First-principles data

Formula, Symmetry, Method, Enthalpy of formation [eV/atom]
Ge7S6Te, "R-3m, No. 166", PET-MAD-S 1.6 (machine-learned potential), -0.13
MnNiSn, "Cmcm, No. 63", r2SCAN, -0.18